Computed values

Formula; Case; Functional; Remark; Zr Bader charge [e]; Total ligand charge from Bader analysis [e]; Displacement of the Zr atom toward the vacuum [Å]; Shortest Zr-surface bond distance, d_min [Å]; Number of unbroken bonds between the Zr atom and the surface
β-ZrF4(100); top Zr atom (originally bonded to 6 F) carrying 4 CH3COO (the surface has 4 F fewer), 1.54 nm² cell; r2SCAN+rVV10; a state may be metastable; 2.86; -2.57; 0.18; 2.10; 4
amorphous ZrF4; top Zr atom (originally bonded to 6 F) carrying 3 hfac (the surface has 3 F fewer), 1.39 nm² cell; r2SCAN+rVV10; "a state may be metastable; crowded by its periodic images; one site of one small amorphous model"; 2.87; -1.96; 0.09; 2.09; 4